DFT results

When the I2 stacking fault on (0001) in Os (P63/mmc) is calculated with RPBE on r2SCAN geometries (remark: not checked against measurements), the fault energy per unit area is 720 mJ/m².

We ran DFT (r2SCAN) on the (10-10) Holt-type IDB in SiC (P6₃mc) (after shear displacement parallel to the boundary plane, starting from the ideal structure) (remark: not checked against measurements) and found that its fault energy per unit area is 2114 mJ/m².

When the inversion domain boundary of the type IDB* on (10-10) in AlN (P63mc) is calculated with DFT (r2SCAN) (remark: not checked against measurements), the fault energy per unit area is 245 mJ/m².

When the extrinsic stacking fault (ESF) on (111) in Ir (Fm-3m) is calculated with DFT (r2SCAN) (remark: not checked against measurements), the fault energy per unit area is 408 mJ/m² and the unrelaxed fault energy is 414 mJ/m².

We ran PBEsol on r2SCAN geometries on the intrinsic stacking fault on (111) in InAs (F-43m) (with 10×10²⁰ free electrons per cm³) (remark: not checked against measurements) and found that its fault energy per unit area is 44.3 mJ/m².

We ran PBEsol on r2SCAN geometries on the intrinsic stacking fault on (111) in a random fcc Ag0.25Au0.75 alloy (without segregation) (remark: the same calculation in r2SCAN missed its lab check) and found that its γ_SF is 27.2 mJ/m².

We ran HSE06 on r2SCAN geometries on the coherent (111) twin boundary in GaSb (F-43m) (twinned by rotation, not reflection, normal strain −3%, stress held constant and its work counted) (remark: not checked against measurements) and found that its fault energy per unit area is 26.4 mJ/m².

When the coherent twin boundary on (111) in GaP (F-43m) (a rotation twin, with 10×10²⁰ free electrons per cm³) is calculated with LDA on r2SCAN geometries (remark: not checked against measurements), the fault energy per unit area is 12.1 mJ/m².

We ran LDA on r2SCAN geometries on the growth-type intrinsic stacking fault (I1) on (0001) in InN (P6₃mc) (free-electron density of 2×10²⁰ /cm³) (remark: not checked against measurements) and found that its fault energy per unit area is 32.7 mJ/m².

We ran DFT (r2SCAN) on the three-layer (111) twin lamella in BeSe (F-43m) (both interfaces combined) (remark: not checked against measurements) and found that its fault energy per unit area is 35.2 mJ/m² and its unrelaxed fault energy is 37.1 mJ/m².

When the IDB* inversion domain boundary on (10-10) in InP (P6₃mc) is calculated with DFT (r2SCAN) (remark: not checked against measurements), the fault energy per unit area is 176 mJ/m².

We ran PBEsol on r2SCAN geometries on the (0001) lamella of four cubic-stacked layers in Mg (P6₃/mmc) (both interfaces combined) (remark: not checked against measurements) and found that its fault energy per unit area is 80.1 mJ/m².

We ran LDA on r2SCAN geometries on the (0001) I2 intrinsic stacking fault in ZnO (P6₃mc) (ε_∥ = +2% (biaxial, in-plane, tension positive)) (remark: not checked against measurements) and found that its fault energy per unit area is 80.3 mJ/m².

We ran DFT (r2SCAN) on the I2 stacking fault on (0001) in a random wurtzite Zn0.833Cd0.167O alloy (neglecting segregation) (remark: this method missed its lab check) and found that its γ_SF is 69.7 mJ/m².

When the antiphase domain boundary on (110) in ZnS (F-43m) (translated parallel to the fault from the ideal position, stretched 2% along both in-plane axes) is calculated with PBEsol on r2SCAN geometries (remark: not checked against measurements), the fault energy per unit area is 2200 mJ/m².

We ran PBEsol on r2SCAN geometries on the antiphase domain boundary on (112) in GaAs (F-43m) (rigidly shifted along the boundary plane from the ideal structure, averaged over two inequivalent boundaries) (remark: not checked against measurements; the two boundaries charge each other, so it depends on their spacing) and found that its fault energy per unit area is 591 mJ/m².